Computed values

Within HSE06 ΔSCF on r2SCAN+rVV10 geometries, a surface Si atom (bonded to 3 Si, and to Zr of the adsorbate; 0.1 Å below the adsorbate-free surface's top heavy atom; one of 2 alike) beside intact adsorbed Zr(NEtMe)4 on bare Si(100), with buckled dimers (p(2×2)) (coverage 0.42 per nm²) (remark: its lab check passed, but had no case like this; partly dissociated, with a bond stretched by over 18%) is found to have a binding energy E<sub>b</sub> of the silicon 2p3/2 level with respect to the vacuum level of the surface without adsorbates (calibrated to one measured line) of 103.50 eV and a XPS chemical shift of Si 2p3/2 from the substrate component of -0.79 eV.